A silicon substitutional on gallium next to a missing gallium atom in monoclinic indium gallium zinc oxide (P2/m) (Ga and Zn ordered in rows, charge -2, C1 symmetry, local vibrational mode: the 2nd highest of 4) was studied in RPBE at r2SCAN's lattice (remark: its lab check passed, but had no case like this), where its harmonic vibrational frequency equals 844 1/cm. Within HSE, interstitial H in 2H-WS2 (P63/mmc) (2H polytype, at the measured lattice, charge +1, D3h symmetry, local vibrational mode: the 3rd highest of 3, mostly of atoms other than the defect's H, in a phonon gap) (remark: its lab check passed, but had no case like this) is found to have a harmonic vibrational frequency of 207 1/cm. The band of the bend of OH bonded to Si (mixed with the Si-O stretch of OH bonded to Si; motion of the slab's own bonds; the lower in wavenumber of 2 such; one mode per cell) at the reacting site before the step O-H* + SiH2I2 → O-SiH2I* + HI on amorphous SiO2 with 4.1 OH/nm² (1.5 nm² cell) was studied in GGA-PBEsol (remark: such values missed their lab check in r2SCAN+rVV10; one small patch, and a learned potential made the glass; less sure, as it couples to atoms that were held), where its harmonic frequency equals 812 1/cm. A hafnium substitutional on aluminum next to a hydrogen interstitial in alpha-aluminium oxide (charge -2, C1 symmetry, local vibrational mode: the highest of 3, an asymmetric Al-H-Hf stretch) was studied in RPBE at r2SCAN's lattice, where its harmonic vibrational frequency equals 1815 1/cm. Within r2SCAN+rVV10, the band of the umbrella of CH3 bonded to C (mixed with the wag of CH2 bonded to C and N; 4 modes per cell) at the reacting site after the step N-H* + Hf(NEtMe)4 → N-Hf(NEtMe)3* + HNEtMe on AlN(10-10) with NH2 and H coadsorbed one per site on all first-layer Al and N atoms respectively (0.9 nm² cell) (remark: noisy force constants; the product may have lower forms) is found to have an intensity-weighted average harmonic wavenumber of 1381 1/cm. Within RPBE at r2SCAN's lattice, substitutional germanium next to a nitrogen interstitial in diamond cubic elemental silicon (charge 0, Cs symmetry, local vibrational mode: the 2nd highest of 3 found about its light atoms) (remark: further local modes may be missing) is found to have a harmonic frequency calculated in the 64-atom host supercell with one k-point of 741 1/cm. Si on Ga's site next to interstitial N in wurtzite GaN (P63mc) (charge 0, Cs symmetry, local vibrational mode: the 3rd highest of 11, mostly of atoms other than the defect's N and Si) was studied in HSE06 at r2SCAN's lattice, where its harmonic vibrational frequency equals 861 1/cm. The band of the skeletal bend at N bonded to two C and two Ru (mixed with the antisymmetric Ru-N stretch of N bonded to two C and two Ru; skeletal bend at Ru bonded to N and 9 Ru; the 2nd highest in wavenumber of 3 such; one mode per cell) at the reacting site before the step NMe2* + H* → HNMe2 (earlier: HNMe2 dissociates at a bond to H) on clean Ru(0001) (1.0 nm² cell) was studied in GGA-PBEsol (remark: such values missed their lab check in r2SCAN+rVV10), where its harmonic frequency equals 418 1/cm.